Calculated properties

crystal, case, functional, remark, length of the activated jump [angstrom], maximum displacement of any glass atom between the initial and final states of the hop [angstrom], "barrier height of that single hop above the higher of its two minima, at coarser numerical settings [eV]", "diffusion barrier of that individual hop from its more stable site, with coarser settings [eV]"
amorphous SiO2 of low density, "one triplet O2 molecule, at one cell's bottleneck, centred 3.41 Å from the nearest atom of the undisturbed glass, closest contact O to O 3.04 Å", r2SCAN+rVV10, "the glass is a bond-switching model; the search can miss sites where the gas takes an electron or reacts; the top is approximate, as no saddle converged", 0.9, 0.0, 0.00, 0.04